HSE06+D3 predicts that monoclinic YHSe2 (P21/m) has an atomic volume of 24.8 Å³/atom.
GW (G0W0@PBEsol) gives SrSi4O9 (C2) a computed smallest direct gap of 7.124 eV.
vdW-DF-cx gives hexagonal RbZnAs (P63/mmc) a hole conductivity effective mass (directional harmonic mean) of 0.079 m0, a G_Hill of 20.18 GPa, a Young's modulus E in the Hill approximation of 49.34 GPa, a second-order elastic constant C11 of 91.50 GPa and a second-order elastic constant C12 of 30.34 GPa.
DFT (PBEsol) gives rhombohedral NbHfCN (R3m) an atomic volume of 11.3 Å³/atom.
TM predicts that TaMoSiC3 (P3m1) has a density of electronic states g(E) within roughly 0.2 eV on either side of the Fermi level of 0.503 states/eV per atom.
GW (G0W0@HSE06) predicts that tetragonal MgB2GeN4 (I-42m) (+1.2% [100] uniaxial strain) has a computed smallest direct gap of 4.826 eV.
PET-OMat-S (machine-learned potential) gives tetragonal TaPdZn2 (P4/mmm) a formation enthalpy of -0.22 eV per atom.
PET-OMAD-S (machine-learned potential) predicts that BaAgGe3 (I4mm) has a lowest zone-center optical phonon frequency (negative if imaginary) of 75.04 cm⁻¹.
HSE12s gives cubic PdPtIn2 (Fm-3m) (in the unit cell of PdNiIn2) a computed VBM–CBM gap of 0.00 eV.
vdW-DF-C09 gives hexagonal YPtAl (P-62m) (remark: doubtful: the average over energy may be far from the value at the Fermi level itself, and can even change the other way) a density of electronic states g(E) within roughly 0.2 eV on either side of the Fermi level of 0.684 states/eV per atom.
revTPSS gives cubic CsKTa2O6 (Fm-3m) (remark: doubtful: it includes the strain energy of another functional's geometry) a formation enthalpy of -2.49 eV per atom.
DFT (PBEsol) predicts that LaAg4Ga2 (I4/mmm) has a lowest zone-center optical phonon frequency (negative if imaginary) of 32.69 cm⁻¹, a phonon-limited in-plane resistivity ρab at 300 K of 32.46 μΩ·cm, a phonon-limited electrical resistivity ρc at 300 K of 24.31 μΩ·cm, a λe-ph of 0.554 and a conduction-electron mean free path at 300 K of 5.541 nm.